First-principles data

Compound, Functional, Remark, Energy of the chemisorbed state relative to the free gas molecule [eV]
one H2 molecule on free-standing monolayer 1H-MoS2 with a hole of one ring (three Mo and three S columns), rev-vdW-DF2 on r2SCAN+rVV10 geometries, "r2SCAN+rVV10 missed its lab check on the few such cases measured; the empty sheet may be in a higher spin state; one such state, which may not be the lowest", -0.56